First-principles data

orthorhombic MnFePtCo (Pmmm) was studied in GGA-PBEsol, where its mass density equals 12.63 g cm⁻³, its average nearest-neighbour interatomic distance equals 2.561 Å, its cell parameter a equals 3.594 Å, its lattice constant b equals 3.649 Å, its c-axis lattice parameter equals 3.657 Å and its mean distance d_avg of the 12 nearest atoms from the Co site equals 2.569 Å.
Within LDA, cubic Zn₆WO₈ (Fm-3m) is found to have a mass density of 7.473 g cm⁻³, an average nearest-neighbour interatomic distance of 2.065 Å, a cell parameter a of 8.553 Å and a mean distance d_avg of the 6 nearest atoms from the W site of 1.981 Å.
tetragonal W₃CrO₁₂ (P4) was studied in GGA-PBEsol, where its mass density equals 6.293 g cm⁻³, its average nearest-neighbour interatomic distance equals 1.781 Å, its cell parameter a equals 5.152 Å, its c-axis lattice parameter equals 7.909 Å and its mean distance d_avg of the 5 nearest atoms from the Cr site equals 1.758 Å.
VNbO4 (Cmmm) was studied in GGA-PBE, where its mass density equals 5.158 g cm⁻³, its average nearest-neighbour interatomic distance equals 2.000 Å, its cell parameter a equals 6.624 Å, its lattice constant b equals 6.730 Å, its c-axis lattice parameter equals 3.002 Å and its mean distance d_avg of the 6 nearest atoms from the V site equals 2.001 Å.
Within GGA-PBEsol, cubic Na₃AsSe₄ (I-43m) is found to have a mass density of 3.942 g cm⁻³, an average nearest-neighbour interatomic distance of 2.588 Å, a cell parameter a of 7.290 Å and a mean distance d_avg of the 4 nearest atoms from the As site of 2.349 Å.
Within GGA-PBE, zinc blende GaAs (F-43m) (-2% equibiaxial strain in (001)) is found to have a mass density of 5.124 g cm⁻³, an average nearest-neighbour interatomic distance of 2.479 Å, a min. As–1NN distance of 2.479 Å, a longest center-to-vertex distance in the As coordination polyhedron of 2.479 Å and a (001) out-of-plane strain of 1.734 %. In the lab, unstrained GaAs (zincblende, F-43m) shows a density of 5.317 g/cm³ (300 K).
Within GGA-PBE, monoclinic Ta₂NbC₃ (C2/c) is found to have a mass density of 12.11 g cm⁻³, an average nearest-neighbour interatomic distance of 2.231 Å, a cell parameter a of 5.483 Å, a lattice constant b of 9.496 Å, a c-axis lattice parameter of 5.483 Å and a conventional-cell β of 109.4 deg.
KNaSe (F-43m) was studied in r²SCAN, where its mass density equals 2.407 g cm⁻³, its average nearest-neighbour interatomic distance equals 3.162 Å, its cell parameter a equals 7.301 Å and its mean distance d_avg of the 4 nearest atoms from the K site equals 3.162 Å.
3C-AlN was studied in LDA, where its mass density equals 3.305 g cm⁻³, its average nearest-neighbour interatomic distance equals 1.884 Å, its cell parameter a equals 4.351 Å and its mean distance d_avg of the 4 nearest atoms from the N site equals 1.884 Å. As measured, it has a = 4.38 Å (zincblende, 298 K). As measured, AlN (P63mc) has a density of 3.3 g/cm³ (ceramic, 99% purity).
Within GGA-PBE, tetragonal Ba₂BiTaO₆ (P4/mmm) is found to have a mass density of 7.779 g cm⁻³, an average nearest-neighbour interatomic distance of 2.271 Å, a cell parameter a of 4.321 Å, a c-axis lattice parameter of 8.697 Å and a mean distance d_avg of the 12 nearest atoms from the Ba site of 3.065 Å.
tetragonal Ni₂NCl (P4₂) was studied in GGA-PBE, where its mass density equals 4.761 g cm⁻³, its average nearest-neighbour interatomic distance equals 1.913 Å, its cell parameter a equals 6.913 Å, its c-axis lattice parameter equals 4.871 Å and its mean first-shell distance at the Ni site equals 1.812 Å.
Within rev-vdW-DF2, WTa3Se2Te6 (P3m1) is found to have a mass density of 9.032 g cm⁻³, an average nearest-neighbour interatomic distance of 2.739 Å, a cell parameter a of 3.573 Å, a c-axis lattice parameter of 27.44 Å and a mean distance d_avg of the 6 nearest atoms from the Ta site of 2.738 Å.
orthorhombic NbO₂ (Pbcn) was studied in GGA-PBEsol, where its mass density equals 5.949 g cm⁻³, its average nearest-neighbour interatomic distance equals 1.965 Å, its cell parameter a equals 4.845 Å, its lattice constant b equals 5.645 Å, its c-axis lattice parameter equals 5.099 Å and its mean distance d_avg of the 6 nearest atoms from the Nb site equals 2.046 Å. In the lab, NbO2 (tetragonal, I41/a) shows a density of 5.9 g/cm³ (theoretical density).
wurtzite CuI was studied in GGA-PBE, where its mass density equals 5.644 g cm⁻³, its average nearest-neighbour interatomic distance equals 2.628 Å, its cell parameter a equals 4.284 Å, its c-axis lattice parameter equals 7.051 Å and its mean distance d_avg of the 4 nearest atoms from the I site equals 2.630 Å. As measured, CuI (P63mc) has a = 4.31 Å (wurtzite, 298 K). As measured, CuI (phase not stated) has a density of 5.67 g/cm³ (cubic crystals).
trigonal InGaAl₂P₄ (P3m1) was studied in LDA, where its mass density equals 3.560 g cm⁻³, its average nearest-neighbour interatomic distance equals 2.371 Å, its cell parameter a equals 3.896 Å, its c-axis lattice parameter equals 12.86 Å and its mean distance d_avg of the 4 nearest atoms from the P site equals 2.396 Å.
Within GGA-PBEsol, MoRu3 (Pm-3m) is found to have a mass density of 11.99 g cm⁻³, an average nearest-neighbour interatomic distance of 2.693 Å, a cell parameter a of 3.809 Å and a mean distance d_avg of the 12 nearest atoms from the Mo site of 2.693 Å.